Calculated properties

We ran PBE0 on the Si-Be pair (Si_Ga–Be_Ga) in beta-gallia (C2/m, #12) and found that its E(+/0) - E_VBM is 1.21 eV.